Computed values

GaAl2P3 in P3m1 by HSE06@PBE => calculated minimum direct energy gap 2.979 eV
trigonal KCsAsF6 in P3m1 by SevenNet-0 (machine-learned potential) => VRH shear modulus G 7.08 GPa, E_Hill 18.20 GPa, second-order elastic constant C11 35.25 GPa, second-order elastic constant C12 12.94 GPa, second-order elastic constant C13 7.68 GPa, second-order elastic constant C33 14.51 GPa
tetragonal Ba-Y-Ag compound BaY2Ag3 in P4/mmm by DFT-r2SCAN => phonon contribution to the basal-plane electrical resistivity at 300 K 22.74 μΩ-cm, c-axis electron-phonon resistivity at 300 K 71.51 μΩ-cm, λep 0.407, average distance an electron travels between collisions at 300 K 5.392 nm
tetragonal Ru-Rh-Pt compound RuRhPt2 in P4/mmm by RPA@r²SCAN => formation enthalpy 0.03 eV atom⁻¹
orthorhombic ZrSi3C4 in Amm2 by GFN1-xTB (tight binding) (remark: doubtful) => hole eff. mass (directional harmonic avg.) 5.474 m_e
rhombohedral Zr-Rh compound ZrRh3 in R-3m by DFT (LDA) => calculated energy gap 0.00 eV
tetragonal Y-Rh-Sn compound YRh2Sn in I4/mmm by MACE-MPA-0 (machine-learned potential) (remark: doubtful: it relaxed to a cell whose proportions differ from the given one's by over 8%) => formation enthalpy -0.80 eV atom⁻¹
tetragonal Ta-Au-Zn compound Ta2AuZn in P4/mmm by DFT-r2SCAN => ρ0λ within the basal plane 7.423 10⁻¹⁶ Ω m², c-axis resistivity–mean free path product 21.91 10⁻¹⁶ Ω m²
rhombohedral Zn2In3AlO8 (zinc indium aluminum oxide) in R-3m by AM05 => calculated minimum direct energy gap 1.746 eV
Mg2CuSn in P4/mmm by PET-MAD-S 1.6 (machine-learned potential) => average volume per atom 19.0 Å³/atom
monoclinic Ga3P2Sb in Cm by r²SCAN+SOC => average volume per atom 22.9 Å³/atom
monoclinic Cu2B2S3Se in C2, biaxially strained by -1% in the (001) plane by DD-RSH-CAM => calculated energy gap 2.88 eV